{"compound": "the reaction HfCp2* → Hf(Cp)* + (Cp)* on Hf/N-terminated HfN(100)", "method": "rev-vdW-DF2", "remark": "this method puts whole depositions too far uphill", "reaction energy with each species adsorbed separately [eV]": 0.28}
{"compound": "clean InP(110) slab", "system": "etch step *InCl2 + Cl2(g) → *InCl2-Cl + Cl (on 1 P), where Cl is shared with In (Cl2 splitting its Cl-Cl bond; once the site has reacted with 2 Cl2), 1.47 nm² supercell", "method": "ωB97M-V//r2SCAN+rVV10", "remark": "not checked against measurements; the reference surface relaxed to a lower form", "energy of the product relative to the separated reactants [eV]": -2.80}
{"compound": "otherwise passivated Si(001)-(2×1):Cl surface", "system": "reaction I* + H* → HI(g) (recombinative desorption) at the two atoms of one dimer (Si-I and Si-H), cell area 2.36 nm²", "method": "HSE06-D3(BJ)//r2SCAN+rVV10", "remark": "not checked against measurements", "ΔE_rxn (to separated products) [eV]": 3.19, "energy change to the adsorbed products, before desorption [eV]": 2.30, "gaseous product desorption energy [eV]": 0.89}
{"compound": "H/Ge(100)-(2×1) with H-Ge-Ge-H dimers", "system": "etch step (*Ge)GeF3 + HF(g) + NH3(g) → *GeH + GeF4(g) + NH3(g) (HF breaking the last Ge-Ge back bond, with NH3 as the proton's relay; once the site has reacted with 2 HF), cell area 1.28 nm²", "method": "rev-vdW-DF2//r2SCAN+rVV10", "remark": "not checked against measurements; may include the relief of strain in an etched pit", "reaction energy ΔE_r (free reactants → free products) [eV]": 0.58, "reaction energy ΔE_r (free reactants to adsorbed products, desorption excluded) [eV]": 0.06, "energy required to desorb both gaseous products [eV]": 0.52}
{"compound": "CH2CHCH2* dissociation to CH2CHCH* and H* on the Al/Rh-terminated RhAl(110) surface at a preadsorbed AlCl coverage of 5.9 nm⁻²", "system": "supercell area of 1.01 nm²", "method": "optB88-vdW//rev-vdW-DF2", "remark": "not checked against measurements; an adsorbed state may be short-lived", "reaction energy with each species adsorbed separately [eV]": 1.16}
{"compound": "β-Si3N4(0001) with 6.0 NH2 and 6.0 NH per nm²", "system": "reaction N-H* + MnCp2 → N-Mn(C5H5)* + CpH (first ligand exchange), 1.50 nm² cell", "method": "r2SCAN+rVV10", "remark": "not checked against measurements", "net reaction energy including product desorption, from separated reactants to separated products [eV]": 0.30, "energy change from the separated reactants to the separated products, at the energetically preferred site found [eV]": -0.24, "E(adsorbed products) − E(separated reactants), before desorption [eV]": 0.10, "product desorption energy [eV]": 0.21}
{"compound": "CH3C(O)CHC(CH2)O* → CH3CCHC(CH2)O* + O* on the Al-terminated NiAl(100) surface", "method": "r2SCAN+rVV10//rev-vdW-DF2", "remark": "not checked against measurements", "reaction energy with each species adsorbed separately [eV]": -0.28}
{"compound": "reaction Co(EtCp)2* + O* → Co(EtCp)* + cyclo[C(CH2CH3)(O)CHCHCHCH]* on Co(0001)", "method": "optB88-vdW//rev-vdW-DF2", "remark": "this method puts whole depositions too far uphill", "reaction energy with each species adsorbed separately [eV]": -0.21}
{"compound": "elementary step *SiBrI → *SiI + *Br over Sc/Si-terminated ScSi(010) (lattice parameters ordered c < a < b)", "method": "RPBE//rev-vdW-DF2", "remark": "not checked against measurements", "reaction energy with each species adsorbed separately [eV]": -1.54}
{"compound": "hydrogenated amorphous silicon, with 10% H (modelled as H12Si108)", "system": "reaction Si-H + HCl → Si-Cl + H2 of one molecule with one Si-H bond, at one 1.5 Å bond picked as typical, with the attacked Si bonded to H at 1.50, Si at 2.38, Si at 2.39 and Si at 2.41 Å, and the leaving H to 1 Si", "method": "r2SCAN+rVV10", "remark": "this method missed its lab check on reaction energies; a learned potential made the glass; some cells of the glass have a lower form", "reaction energy E_rxn (w.r.t. the isolated molecule and bare glass, by-product outgassed, negative if downhill) [eV]": -0.25}
{"compound": "the reaction H2* → 2 H* on Si-terminated Mo5Si3(110)", "method": "rev-vdW-DF2", "remark": "not checked against measurements", "reaction energy with each species adsorbed separately [eV]": -1.01}
{"compound": "amorphous SiBCN with 8% H (modelled as Si28B24N54C8H10)", "system": "reaction B-N + HBr → B-Br + H-N of one molecule with one B-N bond, at one 1.44 Å bond picked as typical, with the attacked B bonded to 2 N and 1 C, and the leaving N to 2 B and 1 Si at angles of 98° and 129° to the bond", "method": "r2SCAN+rVV10", "remark": "this method missed its lab check on reaction energies; the glass is a bond-switching model; this glass's gap and easiest reactions may be those of defects; the attacked bond doesn't fully break", "Δ_rE relative to the infinitely separated molecule and glass, negative if exoergic [eV]": 0.50}
{"compound": "step in which adsorbed cyclo[CH2CH2CH2CHCH] gives up H to the Al/Cu-terminated η2-CuAl(001) surface (axes b < c < a), leaving cyclo[CH2CH2CHCHCH]*", "method": "r2SCAN+rVV10//rev-vdW-DF2", "remark": "not checked against measurements", "reaction energy with each species adsorbed separately [eV]": 0.38}
{"compound": "pristine Rh(111) surface", "system": "reaction BH3 → BH2* + H* (dissociative adsorption), 0.99 nm² supercell", "method": "rev-vdW-DF2//r2SCAN+rVV10", "remark": "not checked against measurements; its electronic state is in doubt; other bonds change too; r2SCAN+rVV10's magnetism here may be an artefact", "E(product) − E(separated reactants) [eV]": -2.76}
{"compound": "hydroxylated α-Al2O3(0001), with 15.3 bridging OH per nm²", "system": "reaction O-H* + O-Al(OiPr)2* → (O)2Al(OiPr)* + iPrOH (later ligand exchange; following O-H* + Al(OiPr)3 → O-Al(OiPr)2* + iPrOH; the grafted Al is bonded to one O and two OH of the surface), 1.37 nm² cell", "method": "RPBE//r2SCAN+rVV10", "remark": "not checked against measurements", "ΔE_rxn (to separated products) [eV]": -0.37, "reaction energy to the separated products, at the best site found [eV]": -0.35, "energy change to the adsorbed products, before desorption [eV]": -0.40, "gaseous product desorption energy [eV]": 0.03}
{"compound": "PSG with a 1:8 P:Si atomic ratio (modeled as Si32P4O74)", "system": "reaction Si-O + H2S → Si-SH + H-O of one molecule with one Si-O bond, site selected as typical, Si–O distance 1.61 Å, first shell of 4 O for the attacked Si and 2 Si for the leaving O, Si–O–Si = 158°", "method": "PBE0-D3(BJ) on r2SCAN+rVV10 geometries", "remark": "the same calculation in r2SCAN+rVV10 missed its lab check on reaction energies; the glass is a bond-switching model", "Δ_rE relative to the infinitely separated molecule and glass, negative if exoergic [eV]": 0.88}
{"compound": "reaction AlH(CH3)2* + RuCl2(CO)3* → AlH(CH3)2Cl* + RuCl(CO)3* on the Al/Ru-terminated RuAl(110) surface", "method": "optB88-vdW//rev-vdW-DF2", "remark": "this method puts whole depositions too far uphill", "reaction energy with each species adsorbed separately [eV]": -0.19}
{"compound": "the reaction H2* + F* → HF* + H* on Ru(0001) precovered with 11.8 F per nm²", "system": "1.02 nm² cell", "method": "RPBE//rev-vdW-DF2", "remark": "not checked against measurements; an adsorbed state may be short-lived", "reaction energy with each species adsorbed separately [eV]": -1.06}
{"compound": "the reaction Si3H8* → SiH3SiH2SiH2* + H* on Si-terminated Mo3Si(110) precovered with 8.9 Cl per nm²", "system": "1.35 nm² cell", "method": "rev-vdW-DF2", "remark": "not checked against measurements; the surface itself rearranges; the layer rearranges into a higher form than its reference, and a lower one may exist; an adsorbed state may be short-lived", "reaction energy with each species adsorbed separately [eV]": 0.22}
{"compound": "the reaction N2H4* + F* → NH2NH* + HF* on Ir(100)", "method": "r2SCAN+rVV10//rev-vdW-DF2", "remark": "not checked against measurements", "reaction energy with each species adsorbed separately [eV]": 0.23}
{"compound": "SiI2OC(CH3)(CHC(CH3)(O))* → SiIOC(CH3)(CHC(CH3)(O))* + I* on Co/Si-terminated CoSi2(110)", "method": "r2SCAN+rVV10//rev-vdW-DF2", "remark": "not checked against measurements", "reaction energy with each species adsorbed separately [eV]": -0.48}
{"compound": "the reaction CH3C(CH2)NCHCH* → CH2C(CH2)NCHCH* + H* on Ni/Si-terminated NiSi(010) (axes b < a < c)", "method": "rev-vdW-DF2", "remark": "not checked against measurements", "reaction energy with each species adsorbed separately [eV]": -0.12}
{"compound": "the reaction SiH3Cl* → SiH3* + Cl* on Si-terminated NbSi2(10-12) precovered with 5.2 I per nm²", "system": "1.53 nm² cell", "method": "rev-vdW-DF2", "remark": "not checked against measurements; the layer rearranges into a higher form than its reference, and a lower one may exist; an adsorbed state may be short-lived", "reaction energy with each species adsorbed separately [eV]": -0.73}
{"compound": "Ni(CH2CHCH2)(CH2CHCH)* → Ni(CH2CHCH2)* + CH2CHCH* on Al-terminated Ni2Al3(10-11)", "method": "rev-vdW-DF2", "remark": "this method puts whole depositions too far uphill", "reaction energy with each species adsorbed separately [eV]": -0.05}
{"compound": "the reaction CH2CH* → CH2C* + H* on Si-terminated HfSi(210) (axes b < c < a)", "method": "r2SCAN+rVV10//rev-vdW-DF2", "remark": "not checked against measurements", "reaction energy with each species adsorbed separately [eV]": 0.26}
{"compound": "InF3(01-12)", "system": "ligand transfer F* + SiCl4 → Cl* + SiFCl3, which hands Cl to a top In atom (originally bonded to 6 F; already with 2 Cl in place of as many F), 1.17 nm² supercell", "method": "rev-vdW-DF2//r2SCAN+rVV10", "remark": "not checked against measurements; other bonds change too", "reaction energy ΔE = E(separated products) − E(separated reactants) [eV]": -0.20, "energy of the adsorbed products relative to the separated reactants, before desorption [eV]": -0.83, "E_des of the gaseous product [eV]": 0.63}
{"compound": "clean 4H-SiC(11-20)", "system": "etch step SF4(g) → F (on 1 Si) + SF3 (on 1 C) (SF4 breaking its S-F bond), 1.07 nm² supercell", "method": "r2SCAN+rVV10", "remark": "not checked against measurements", "energy of the product relative to the separated reactants [eV]": -2.84}
{"compound": "the reaction Ti(CH3)Cp2* → TiCp2* + CH3* on Si-terminated TiSi(210) (axes b < c < a)", "method": "RPBE//rev-vdW-DF2", "remark": "this method puts whole depositions too far uphill; the surface itself rearranges", "reaction energy with each species adsorbed separately [eV]": 0.35}
{"compound": "a-SiCN:H with 21 at.% H (modeled as Si46N32C26H28)", "system": "reaction Si-C + H2 → Si-H + H-C of one molecule with one Si-C bond, one representative site, d(Si–C) = 1.91 Å, attacked Si bound to 2 N + 2 C, leaving C to 1 H + 3 Si, ∠Si–C–X = 97°, 112°, 127°", "method": "rev-vdW-DF2 on r2SCAN+rVV10 geometries", "remark": "the same calculation in r2SCAN+rVV10 missed its lab check on reaction energies; the glass is a bond-switching model; this glass's gap and easiest reactions may be those of defects", "Δ_rE relative to the infinitely separated molecule and glass, negative if exoergic [eV]": 1.79}
{"compound": "reaction Zr(cyclo[CCHCHCHCH])(N(CH3)2)3* → Zr(N(CH3)2)3* + cyclo[CCHCHCHCH]* on Al-terminated D023-ZrAl3(110)", "method": "rev-vdW-DF2", "remark": "this method puts whole depositions too far uphill", "reaction energy with each species adsorbed separately [eV]": 0.06}
{"compound": "bare cubic TaN(100), distorted", "system": "etch step ClF3(g) → Cl (on 1 Ta) + 3 F (each on 1 Ta) (ClF3 breaking its Cl-F bond), 1.54 nm² supercell", "method": "r2SCAN+rVV10", "remark": "not checked against measurements; its electronic state is in doubt; the ideal slab's distortion is peculiar to this cell", "energy of the product relative to the separated reactants [eV]": -15.65}
{"compound": "HfF4(100)", "system": "ligand transfer F* + SiBr4 → Br* + SiFBr3, which hands Br to a top Hf atom (originally bonded to 6 F), 1.52 nm² cell", "method": "HSE06-D3(BJ)//r2SCAN+rVV10", "remark": "not checked against measurements; the product has a lower form", "ΔE_rxn from the most strongly bound state found to the separated products [eV]": 0.96}